gaseous ScHEt2⁺ (doublet, cation of: diethylhydridoscandium) was studied in ωB97X-D3(BJ), where its lowest Hirshfeld spin population on one ethyl ligand equals 0.00 and its highest Hirshfeld spin population on one ethyl ligand equals 0.86.